Computed values

Compound	Space group	System	Theory	Magnetic moment per atom [μB/atom]	observed
Fe<sub>2</sub>RuPd	No. 47	in the unit cell of Fe<sub>2</sub>CoPd	GGA-PBE	1.3	-
ZrMnGe	No. 62	-	GGA-PBE	0.0	-
LiRhF6	R-3	-	r²SCAN	0.2	-
WNiAl<sub>2</sub>	No. 225	in the unit cell of NbNiAl<sub>2</sub>	r²SCAN	0.0	-
hexagonal FeSe	-	(0001)-plane biaxial strain: -0.75%	GGA-PBE	1.1	-
hcp Co	-	-	GGA-PBE	1.6	saturation moment per atom 1.716 μB (extrapolated to 0 K)
BaCoMn<sub>2</sub>O<sub>6</sub>	No. 12	-	PBE+U	0.9	-
Cu3O4	Fd-3m	-	LDA	0.1	-
Fe<sub>3</sub>Co<sub>3</sub>Ga<sub>2</sub>C	No. 99	at a pressure of 6 GPa	GGA-PBEsol	0.8	-
B2 NiMn	-	-	GGA-PBEsol	2.1	-
CoPtNi<sub>2</sub>	No. 47	-	WC	0.9	-
β-FeB	No. 62	(001)-plane biaxial strain: +1.6%	BLYP	0.6	unstrained FeB (Pnma): saturation moment per atom 0.56 μB (extrapolated to 0 K)
Ba2CoTl2O6	Cm	-	PBE+U	0.2	-
LuFeCrO<sub>4</sub>	No. 160	uniaxial [0001] strain of +3.6%	GGA-PBE	1.1	-
CdI2-type VTe<sub>2</sub>	-	uniaxial [0001] strain of +3%	PBE+D3(BJ)	0.2	-
HfV	No. 187	-	GGA-PBEsol	0.5	-